DFT results

## MeSO3H adsorbed on Si(100)-(2×1), with one H on each dimer atom, molecular adsorbate, areal density 0.85 nm⁻²
r²SCAN+rVV10 results
closest nonbonded H···H contact between adsorbate and surface: 1.67 Å
largest-magnitude change in S-O bond length on adsorption (signed): 0.014 Å
largest-magnitude change in O-H bond length on adsorption (signed): 0.012 Å

## isobutane adsorbed on hydroxylated α-Al2O3(0001), with 15.3 bridging OH per nm², molecular adsorbate, areal density 0.73 nm⁻²
r²SCAN+rVV10 results
closest nonbonded H···H contact between adsorbate and surface: 2.10 Å

## SiH4/a-Si3N4 (4.3 F nm⁻², 4.3 NH nm⁻²), molecular adsorbate, areal density 0.86 nm⁻²
r²SCAN+rVV10 results
remark: one small patch, and a learned potential made the glass; the surface is metastable, as it has a lower form
closest nonbonded H···H contact between adsorbate and surface: 2.28 Å
largest-magnitude change in Si-H bond length on adsorption (signed): 0.005 Å

## trisilylamine adsorbed on α-cristobalite SiO2(101) with 4.9 single silanols per nm², molecular adsorbate, areal density 0.61 nm⁻²
r²SCAN+rVV10 results
closest nonbonded H···H contact between adsorbate and surface: 1.88 Å
largest-magnitude change in Si-H bond length on adsorption (signed): 0.011 Å

## SiMe2(NMe2)2 adsorbed on TiN(111), with a full layer of NH in the places of the next N, molecular adsorbate, areal density 1.08 nm⁻²
r²SCAN+rVV10 results
remark: an idealized termination
closest nonbonded H···H contact between adsorbate and surface: 2.02 Å
largest-magnitude change in Si-N bond length on adsorption (signed): 0.014 Å

## SiH3(NMe2) adsorbed on 4H-SiC(0001), with one H on each top Si atom, molecular adsorbate, areal density 1.02 nm⁻²
r²SCAN+rVV10 results
closest nonbonded H···H contact between adsorbate and surface: 2.37 Å

## tBuCOOH adsorbed on Si0.5Ge0.5(100)-(2×1), with one H on each dimer atom, coverage 0.82 per nm², intact
r²SCAN+rVV10 results
remark: one random arrangement of the alloy; at best metastable, as a reacted form is lower in r2SCAN+rVV10
closest nonbonded H···H contact between adsorbate and surface: 2.12 Å
maximum adsorption-induced C–C bond length change: 0.015 Å

## SiH(NMe2)3 adsorbed on AlN(0001), with NH2 on three in four of the top Al atoms and NH3 on the rest, molecular adsorbate, areal density 1.00 nm⁻²
r²SCAN+rVV10 results
remark: the slab has an unscreened polarization field
closest nonbonded H···H contact between adsorbate and surface: 2.16 Å
largest-magnitude change in Si-H bond length on adsorption (signed): -0.010 Å

## HF(ads) on diamond(111) with one C–H bond per topmost C atom, molecular adsorbate, areal density 1.14 nm⁻²
r²SCAN+rVV10 results
closest nonbonded H···H contact between adsorbate and surface: 2.01 Å
largest-magnitude change in F-H bond length on adsorption (signed): 0.005 Å